VTaP₂ (Imm2) was studied in DFT (PBE), where its density equals 8.277 g/cm³, its mean distance to the nearest neighbour equals 2.448 Å, its lattice constant a equals 3.236 Å, its lattice constant b equals 3.295 Å, its lattice constant c equals 11.06 Å and its mean distance from the Ta site to its 6 nearest neighbours equals 2.519 Å.
VRuO₄ (Cmmm) was studied in DFT (PBEsol), where its density equals 6.040 g/cm³, its mean distance to the nearest neighbour equals 1.902 Å, its lattice constant a equals 6.514 Å, its lattice constant b equals 6.611 Å, its lattice constant c equals 2.758 Å and its mean distance from the V site to its 6 nearest neighbours equals 1.892 Å.
half-Heusler BiPtDy (biaxial ε_∥ = +2.4%, (001) plane) was studied in DFT (PBEsol), where its density equals 12.38 g/cm³, its mean distance to the nearest neighbour equals 2.913 Å, its shortest distance from Dy to its first shell of neighbours equals 2.913 Å, its longest distance from Dy to its first shell of neighbours equals 2.913 Å and its strain normal to the (001) plane equals -2.014 %.
Within DFT (PBEsol), Sc2InC (P63/mmc) is found to have a density of 5.002 g/cm³, a mean distance to the nearest neighbour of 2.501 Å, a lattice constant a of 3.310 Å, a lattice constant c of 15.17 Å and a mean distance from the Sc site to its 3 nearest neighbours of 2.267 Å.